First-principles data

C4HgN4Se4Zn (space group I-4)
functional: r2SCAN meta-GGA
electron mass (in the ab plane): 1.8 m_e
electron mass (along c): 1.6 m_e

KSr3(CO3)4 (space group R32)
functional: HSE06 hybrid DFT
calculated band gap: 0.0 eV

FeZn3Zr2 (space group R-3m)
functional: r2SCAN meta-GGA
permittivity at 633 nm (ε1): -4.9
permittivity at 633 nm (ε2): 20

AlCePd2 (space group Pnma)
functional: r2SCAN meta-GGA
mean Bader basin volume (Ce): 20.6 Å³
mean Bader basin volume (Pd): 23.9 Å³
mean Bader basin volume (Al): 9.4 Å³

Au2Sb2Sr (space group P4/nmm)
functional: r2SCAN+rVV10
electrons per atom (filled shells, Au 5d): 9.7
band centre from the Fermi level (filled shells, Au 5d): -5.11 eV
electrons per atom (filled shells, Sb 5s): 1.8
band centre from the Fermi level (filled shells, Sb 5s): -9.72 eV
electrons per atom (filled shells, Sb 5p): 3.9
band centre from the Fermi level (filled shells, Sb 5p): -3.57 eV

N4Nb2Y (space group Cmcm)
functional: r2SCAN meta-GGA
nearest neighbours (Nb–N): 2.02 Å
nearest neighbours (Y–N): 2.35 Å

CeZrGe2O8 (space group I-4m2)
functional: r2SCAN meta-GGA
mean Bader basin volume (Ce): 14.4 Å³
mean Bader basin volume (Zr): 10.0 Å³
mean Bader basin volume (Ge): 8.0 Å³
mean Bader basin volume (O): 13.9 Å³

Au4InSi3Sr2 (space group P-4m2)
functional: r2SCAN meta-GGA
energy of formation: -0.5 eV per atom

AgLa2Te4 (space group P2_1/m)
functional: r2SCAN+rVV10
electrons per atom (filled shells, Ag 4d): 9.8
band centre from the Fermi level (filled shells, Ag 4d): -5.32 eV
electrons per atom (filled shells, La 5d): 1.9
electrons per atom (filled shells, La 4f): 0.2
band centre from the Fermi level (filled shells, La 4f): -2.12 eV
electrons per atom (filled shells, Te 5s): 1.7

GdCmS3 (space group Pnma)
functional: r2SCAN meta-GGA
field gradient Vzz (Gd): -6.94 ×10²¹ V/m²
field gradient's asymmetry (Gd): 0.50
quadrupole coupling size (Gd): 213 MHz
highest NQR line (Gd): 111 MHz

NaTl2SbS4 (space group Pmn21)
functional: r2SCAN+rVV10
field gradient Vzz (Na): -0.48 ×10²¹ V/m²
field gradient's asymmetry (Na): 0.60
quadrupole coupling size (Na): 1.21 MHz
highest NQR line (Na): 0.639 MHz
field gradient Vzz (Tl): -15.4 ×10²¹ V/m²
field gradient's asymmetry (Tl): 0.74

IrSe4Sn (space group C2/m)
functional: r2SCAN+rVV10
volume: 23 Å³ per atom

Mg3NP (space group P4/mbm)
functional: r2SCAN meta-GGA
shear modulus: 82.5 GPa
Young's modulus: 194 GPa
Poisson ratio: 0.17
density: 2.73 g/cm³
hydrostatic bulk modulus: 98.8 GPa
universal anisotropy index: 0.07

Al2Sc3Zr (space group P4/mmm)
functional: r2SCAN meta-GGA
electrons per atom (filled shells, Sc 3d): 1.9
band centre from the Fermi level (filled shells, Sc 3d): -1.48 eV
electrons per atom (filled shells, Zr 4d): 3.2
band centre from the Fermi level (filled shells, Zr 4d): -1.11 eV
electrons per atom (filled shells, Al 3p): 2.5
band centre from the Fermi level (filled shells, Al 3p): -2.45 eV

Cs3Ca2HgF9 (space group P-3m1)
functional: r2SCAN shifted to the HSE06 gap
onset of direct absorption at 1 per μm: 6.77 eV
calculated onset above band gap: 0.99 eV
onset of direct absorption at 10 per μm: 6.93 eV
direct absorption at 589 nm: 0.00 per μm
efficiency of an ideal solar cell 0.5 μm thick by direct absorption: 0.0 %

RbPbSb (space group P63mc)
functional: r2SCAN+rVV10 shifted to the HSE06 gap
calculated onset above band gap: 0.17 eV
onset of direct absorption at 10 per μm: 1.48 eV
direct absorption at 589 nm: 35 per μm
efficiency of an ideal solar cell 0.5 μm thick by direct absorption: 17.9 %